DFT results

Q: What does rev-vdW-DF2 give for W in place of one Ni atom 2.1 Å below the Al/Ni-terminated NiAl(110) surface?
A: The height of W above the clean surface's top atoms is -1.98 Å, the displacement of W from the lattice site is 0.17 Å, the distance from W to the nearest Al is 2.58 Å, the distance from W to the nearest Ni is 2.72 Å, the Bader charge of W is -2.20 e and the largest displacement of a host atom is 0.21 Å.

Task: estimate the PBEsol ΔSCF on r2SCAN+rVV10 geometries result for an O atom (in C9H24HfN3O3; bonded to 2 O) of the adsorbed product of the step O-Hf(NEtMe)3* + O3 → O-Hf(NEtMe)2(NMeCHMe-OOOH)* (earlier: Hf(NEtMe)4 binds at O-H and loses NEtMe as HNEtMe) on α-cristobalite SiO₂ (101) with silanol number αOH = 4.9 nm⁻² (single silanols) (coverage 0.61 per nm²) (remark: not checked against measurements; the product may have lower forms; less sure, as electrons probably drifted into a level that the hole pulls down).
Answer: core-level O 1s binding-energy shift (relative to O bonded to 2 O in gaseous O3) -7.37 eV

Q: What does transition-state theory on optB88-vdW//r2SCAN+rVV10 give for the reaction WF6 → WF5* + F* at a full inhibitor layer of butanethiol (bound by BuSH → C4H9S* + ½ H2; 5.6 per nm²) on TiN (100), bare (1.78 nm² cell, gas at 10 Pa) (remark: not checked against measurements; an unconfirmed saddle; its electronic state is in doubt; other bonds change too; the inhibitors move aside, over an unknown barrier; the reference layer relaxed to a lower form; with estimated vibrations)?
A: The Arrhenius activation energy of the reaction from the adsorbed state (400 °C) is 1.95 eV, the log10 of the rate constant of the reaction from the adsorbed state in s⁻¹ (400 °C) is -3.7 and the log10 of the forward rate per site in s⁻¹, ignoring the reverse reaction (400 °C) is -12.1.

Task: estimate the PBEsol on HSE06 geometries result for a Ge-for-N substitution in aluminum nitride AlN (charge +2, spin 3/2, about C3v symmetry, nucleus: Ge with 4 Al at 2.40 to 2.44 Å, part of the defect and with the most spin) (remark: the isotropic part lacks core polarization).
Answer: isotropic ⁷³Ge hyperfine coupling a -7.45 MHz and axial ⁷³Ge hyperfine coupling b (A∥ = a + 2b) 0.44 MHz

Q: What does LAK on r2SCAN geometries give for an In atom (bonded to 5 O; to 4 O without the defect; 2.92 Å from the defect) at interstitial H (charge -1; as a hydroxyl; nearest metals In at 2.6 Å, In at 2.8 Å, In at 2.8 Å, In at 2.9 Å and Ga at 3.0 Å) in In-Ga-O in the amorphous phase (In:Ga at. ratio 3:1) (remark: such values missed their lab check, which had only other elements; a learned potential made the glass; the structure isn't a minimum in HSE06; it may ionize in a larger cell; metals trap two of the electrons, and in HSE06 such forms are almost never as stable as charge +1; includes a lasting rearrangement of the glass)?
A: The quadrupole coupling C_Q of ¹¹⁵In is -381 MHz.

Task: estimate the transition-state theory on r2SCAN+rVV10 result for (diethylamino)trimethylsilane adsorbed on bare Ru(0001) (1.01 nm² cell, gas at 10 Pa).
Answer: log10 of the equilibrium fractional coverage by the intact molecule, ignoring reactions (250 °C) -1.8

Q: What does RPBE//rev-vdW-DF2 give for the splitting of surface-bound C₂H₂ into surface-bound CHC and one hydrogen adatom on the nickel/silicon-terminated (010) face of NiSi (b the shortest axis, c the longest)?
A: The activation barrier from the adsorbed reactant is 1.54 eV and the energy of the transition state relative to the gas-phase reactant is -0.60 eV.

Task: estimate the r²SCAN result for oxygen interstitial (O_i) in a-In-Ga-Zn-O with In:Ga:Zn = 1:1:2 (at a site where it rests at charge 0 as a peroxide ion, with O bonded to Ga at 1.89 Å, Ga at 1.97 Å, and O bonded to Zn at 2.10 Å, In at 2.14 Å, Fermi level at the conduction band minimum, against ½O2) (remark: a learned potential made the glass; not checked against measurements, and a related check on crystals missed; a single hole may be bound too weakly; one site in one model).
Answer: formation energy (charge -1) 0.12 eV